crystal; system; theory; remark; result
amorphous InGaZnO4 of low density (5.53 g/cm³); "O atom (bonded to 1 In, 1 Ga and 1 Zn; 2.92 Å from the defect) at an O vacancy holding one H (charge -1; as H on metal; the missing O was bonded to 1 In, 2 Ga and 1 Zn; nearest metals Ga at 1.8 Å, In at 2.5 Å, Ga at 2.5 Å, Zn at 2.7 Å and Zn at 2.9 Å)"; LAK on r²SCAN geometries; "such values missed their lab check; a learned potential made the glass; it may ionize in a larger cell; metals trap two of the electrons, and in HSE06 such forms are almost never as stable as charge +1; includes a lasting rearrangement of the glass"; ¹⁷O QCC (C_Q) -4.38 MHz
amorphous multicomponent oxide with In, Ga and Zn cations in a mole ratio of 3:1:2; "O atom (bonded to 1 In, 1 Ga and 1 Zn; to 2 In, 1 Ga and 1 Zn without the defect; 2.81 Å from the defect) at an O vacancy (charge 0; the missing O was bonded to 1 In, 2 Ga and 1 Zn; nearest metals In at 1.7 Å, Ga at 2.0 Å, Zn at 2.1 Å, Ga at 2.2 Å and In at 3.7 Å)"; LAK on r²SCAN geometries; "such values missed their lab check; a learned potential made the glass; it may ionize in a larger cell"; ¹⁷O QCC (C_Q) 3.68 MHz
amorphous In-Ga-Zn oxide (In:Ga:Zn = 4:1:1); "O atom (bonded to 1 In, 2 Ga and 1 Zn; 3.03 Å from the defect) at an O vacancy (charge +2; the missing O was bonded to 1 In, 1 Ga and 2 Zn; nearest metals In at 2.3 Å, Zn at 2.4 Å, Zn at 2.5 Å, Ga at 3.1 Å and Zn at 3.2 Å)"; DFT (r2SCAN); "such values missed their lab check; a learned potential made the glass; includes a lasting rearrangement of the glass"; "¹⁷O QCC (C_Q) 4.28 MHz; asymmetry η_Q of the quadrupole coupling tensor 0.11"
amorphous multicomponent oxide with In, Ga and Zn cations in a mole ratio of 1:1:2; "O atom (bonded to 2 In and 1 Zn; to 2 In and 2 Zn without the defect; 2.80 Å from the defect) at an O vacancy holding two H (charge 0; as two H on metals; the missing O was bonded to 1 In, 1 Ga and 2 Zn; nearest metals In at 1.9 Å, Zn at 2.4 Å, Zn at 2.4 Å, Ga at 2.7 Å and Zn at 3.4 Å)"; DFT (r2SCAN); "such values missed their lab check; a learned potential made the glass; includes a lasting rearrangement of the glass"; "¹⁷O QCC (C_Q) 3.48 MHz; asymmetry η_Q of the quadrupole coupling tensor 0.89"
amorphous Ga-Zn-O with Ga:Zn = 1:1; "O atom (bonded to 1 Ga and 3 Zn; 2.64 Å from the defect) at an O vacancy holding two H (charge 0; as two H on metals; the missing O was bonded to 2 Ga and 1 Zn; nearest metals Ga at 1.8 Å, Zn at 1.9 Å, Ga at 2.2 Å, Zn at 3.2 Å and Ga at 3.2 Å)"; LAK on r²SCAN geometries; "such values missed their lab check; a learned potential made the glass"; ¹⁷O QCC (C_Q) -2.88 MHz
amorphous multicomponent oxide with In, Ga and Zn cations in a mole ratio of 2:1:1; "O atom (bonded to 1 In, 1 Ga and 1 Zn; 2.53 Å from the defect) at interstitial H (charge -1; as a hydroxyl; nearest metals Ga at 2.5 Å, Ga at 2.6 Å, In at 2.8 Å, Ga at 3.1 Å and Ga at 3.1 Å)"; HSE06 on r²SCAN geometries; "such values missed their lab check; a learned potential made the glass; it may ionize in a larger cell; metals trap two of the electrons, and in HSE06 such forms are almost never as stable as charge +1; includes a lasting rearrangement of the glass"; ¹⁷O QCC (C_Q) 5.02 MHz
amorphous multicomponent oxide with In, Ga and Zn cations in a mole ratio of 2:2:1; "O atom (of a hydroxyl; neighbours Zn at 2.02 Å (which has 4 O), Ga at 2.03 Å (5 O), In at 2.30 Å (6 O); H at 0.971 Å; 0.97 Å from the defect) at interstitial H (charge +1; as a hydroxyl; nearest metals Ga at 2.4 Å, In at 2.5 Å, Ga at 2.5 Å, Zn at 2.6 Å and Ga at 2.9 Å)"; HSE06 on r²SCAN geometries; "such values missed their lab check; a learned potential made the glass"; "¹⁷O QCC (C_Q) -5.68 MHz; asymmetry η_Q of the quadrupole coupling tensor 0.49"
amorphous multicomponent oxide with In, Ga and Zn cations in a mole ratio of 4:2:3; O atom (bonded to 3 In at 2.09 to 2.15 Å) (the higher in coupling of 2 such), defect-free, quenched sample 3; HSE06 on r²SCAN geometries; "such values missed their lab check; a learned potential made the glass"; ¹⁷O QCC (C_Q) 5.81 MHz